Calculated properties

DFT (PBEsol) predicts that a neutral missing Cu atom in Ba2 Cu1 Pt1 Sb2 [No. 187] (24-atom supercell, referenced to the pure elements) has an energy of formation of 0.59 eV.

rev-vdW-DF2 predicts that a neutral Ca vacancy in Ca2YCu9 [C2/m] (36-atom cell, from the pure elements) (remark: doubtful: it includes the strain energy of another functional's geometry) has an energy of formation of 1.01 eV.

SevenNet-0 (machine-learned potential) predicts that neutral Co on the Si site (3-fold site) in Co2 Hf3 Si4 [No. 12] (27-atom supercell, referenced to the pure elements) has an energy of formation of 0.32 eV.

DFT-LDA gives a neutral missing Ge atom (site 4 of 5) in Ge5 S2 Se1 Te2 [No. 1] (50-atom supercell, referenced to the pure elements) (remark: doubtful: it includes the strain energy of another functional's geometry) an energy of formation of 0.06 eV.

DFT-LDA predicts that a neutral missing Al atom (8-fold site) in Ag1 Al3 Co2 [No. 123] (24-atom supercell, referenced to the pure elements) (remark: doubtful: it includes the strain energy of another functional's geometry) has an energy of formation of 3.48 eV.

PET-OMat-S+D3(BJ) (machine-learned potential) gives a neutral Ge interstitial in Ga1 Ge1 Se1 [No. 166] (24-atom supercell, referenced to the pure elements) an energy of formation of 1.89 eV.

HSE06 hybrid DFT gives a neutral missing Br atom in Ba1 Bi1 Br1 Ca1 [No. 166] (32-atom supercell, referenced to the pure elements) (remark: doubtful: it includes the strain energy of another functional's geometry) an energy of formation of 4.19 eV.

DFT (PBEsol) gives a neutral missing Pb atom (site 1 of 2) in Pb6 Se5 Te1 [No. 12] (36-atom supercell, referenced to the pure elements) (remark: doubtful) an energy of formation of 1.88 eV.

r2SCAN meta-GGA gives neutral Pt on the Ti site in Pt2 Si2 Ti1 Zr1 [No. 115] (48-atom supercell, referenced to the pure elements) an energy of formation of 4.42 eV.

HSE06 hybrid DFT predicts that a neutral Kr interstitial in Y2PtPd5 [Pbam] (32-atom cell, from the pure elements) (remark: doubtful: it includes the strain energy of another functional's geometry) has an energy of formation of 9.54 eV.

SCAN gives neutral Ru on the Pt site (site 3 of 3) in Pt5 Ru1 Ti2 [No. 55] (32-atom supercell, referenced to the pure elements) (remark: doubtful: it includes the strain energy of another functional's geometry) an energy of formation of 0.66 eV.

DFT (PBEsol) gives neutral H in an interstitial position in Co1 Ni2 Rb2 S4 [No. 69] (36-atom supercell, referenced to the pure elements) an energy of formation of 0.06 eV.

DFT (PBEsol) predicts that a neutral missing Zn atom (site 5 of 6) in Cd1 Se7 Zn6 [No. 160] (42-atom supercell, referenced to the pure elements) has an energy of formation of 3.27 eV.

r2SCAN+SOC gives a neutral missing Ca atom (8-fold site) in Ca1 Ge2 [No. 164] (in the germanium-rich limit, using a cell of 36 atoms) (remark: doubtful: it includes the strain energy of another functional's geometry) an energy of formation of 1.12 eV.

vdW-DF-cx gives a neutral H interstitial in HfWRuC [P-6m2] (32-atom cell, from the pure elements) (remark: doubtful: it includes the strain energy of another functional's geometry) an energy of formation of -0.60 eV.

DFT (PBEsol) predicts that neutral W on the Ti site in B2 Ti1 W1 [No. 38] (28-atom supercell, referenced to the pure elements) has an energy of formation of 1.33 eV.

DFT (PBEsol) predicts that a neutral missing H atom in H1 Pd3 Tl1 [No. 221] (40-atom supercell, referenced to the pure elements) has an energy of formation of 0.67 eV.

HSE06 hybrid DFT gives a neutral missing Ga atom (site 1 of 7) in As2 Ga7 P3 Sb2 [No. 1] (28-atom supercell, referenced to the pure elements) (remark: doubtful: it includes the strain energy of another functional's geometry) an energy of formation of 3.10 eV.

DFT (PBEsol) gives a neutral W-on-Mo antisite in W3Mo [P4/mmm] (32-atom cell, W-rich) an energy of formation of -0.01 eV.

SevenNet-0 (machine-learned potential) gives a neutral missing Ga atom in Ca5 Ga1 Ge2 [No. 140] (32-atom supercell, referenced to the pure elements) an energy of formation of 1.11 eV.

rev-vdW-DF2 predicts that a neutral missing Ag atom (next to 2 Ag, 9 Al and 1 Cu) in Ag2 Al4 Cu1 [No. 44] (35-atom supercell, referenced to the pure elements) (remark: doubtful: it includes the strain energy of another functional's geometry) has an energy of formation of 0.34 eV.

r2SCAN+rVV10 gives neutral H in an interstitial position in Ag2 Cr3 S8 Ta1 [No. 10] (28-atom supercell, referenced to the pure elements) (remark: not the ground state; doubtful: it includes the strain energy of another functional's geometry) an energy of formation of 2.16 eV.

r2SCAN meta-GGA gives a neutral missing N atom (site 5 of 5) in C1 Hf3 N5 Zr3 [No. 25] (24-atom supercell, referenced to the pure elements) (remark: doubtful) an energy of formation of 3.46 eV.

r2SCAN meta-GGA predicts that a neutral missing O atom (site 3 of 8) in Cd1 Mg3 O8 Zn4 [No. 156] (48-atom supercell, referenced to the pure elements) has an energy of formation of 2.00 eV.